Simulation summary

Ti3NbN5 [Cmcm] by PBEsol, with faces that a learned potential relaxed and DFT didn't -> formation energy of a 5 nm particle, from slabs that a learned potential relaxed and DFT didn't -1.368 eV per atom
orthorhombic BeMgLiSi2B11 [Cmc21, #36] by HSE06 -> calculated least direct gap 2.52 eV
trigonal Ti6Au3N4 (0001) [P-31m, #162] by r2SCAN -> surface energy 1.01 J/m2
orthorhombic WTa3Si2 [Fmm2, #42] by r2SCAN -> bulk modulus 244 GPa
tetragonal MoMg2O4 [P4122, #91] by r2SCAN+U -> magnetic moment 0.00 μB/atom
hexagonal OsRe3ScHo [P63mc, #186] by r2SCAN -> formation energy -0.35 eV/atom
trigonal V8Mg2Li5NaB18F2 [P3m1, #156] by r2SCAN -> formation energy -0.88 eV/atom
hexagonal Ni2Mg [P63/mmc, #194] by r2SCAN -> formation energy -0.16 eV/atom [measured: Ni2Mg (Ni2Mg type (C36), P63/mmc): formation enthalpy = -55.3 kJ/mol (298 K)]
hexagonal WTiC2 [P63/mmc, #194] by r2SCAN -> density 10.50 g/cm³, cohesive energy 7.57 eV/atom, states at Fermi level 0.087 per eV per atom
cubic CuOs26Hf27 [Pm-3m, #221], spin-restricted by r2SCAN -> density 17.70 g/cm³, cohesive energy 7.91 eV/atom, states at Fermi level 0.205 per eV per atom
orthorhombic TaK3S4 [Pnma, #62] by r2SCAN+rVV10 -> density 3.09 g/cm³, energy above competing phases -197 meV/atom, cohesive energy 4.41 eV/atom
rhombohedral In14HgSe14 [R3, #146] by PBEsol -> shear modulus 9 GPa, Young's modulus 23 GPa
orthorhombic CrBO3 [Pnma, #62] by r2SCAN+U -> bulk modulus 203 GPa
orthorhombic Ni3Sb [Cmcm, #63] by r2SCAN (remark: the magnetic order is undecided) -> largest atomic moment 0.44 μB, magnetisation 0.17 T, size of the spin polarisation at Fermi level 26 %, lead of parallel spins over the best other order 2 meV per magnetic atom
NiPt [P63/mmc], (10-12) surface by r2SCAN -> work function 5.09 eV
rhombohedral Cs12O3Te2 [R-3m, #166] by r2SCAN+rVV10 -> density 3.68 g/cm³, energy above competing phases 28 meV/atom, cohesive energy 2.44 eV/atom, states at Fermi level 0.13 per eV per atom